DFT results

bare Ru(0001), surface Ru atom (bonded to 9 Ru, and to N of the adsorbate; 0.1 Å above the adsorbate-free surface's top heavy atom; one of 3 alike) beside intact adsorbed NH, coverage 0.99 per nm² by PBEsol ΔSCF on r2SCAN+rVV10 geometries → core-level Ru 3d5/2 binding energy (from the Fermi level, calibrated to one measured line) 279.91 eV, core-level Ru 3d5/2 binding-energy shift (relative to the substrate's own line) -0.09 eV